Calculations on an O atom (bonded to 1 Ga and 3 Zn; 2.64 Å from the defect) at interstitial H (charge -1; as H on metal; nearest metals Zn at 1.7 Å, Zn at 1.7 Å, Ga at 2.2 Å, In at 2.8 Å and In at 3.0 Å) in InGaZnO4 in the amorphous state with LAK on r²SCAN geometries (remark: such values missed their lab check; a learned potential made the glass; usually not the lowest form at this charge) yield a ¹⁷O QCC (C_Q) of 2.27 MHz.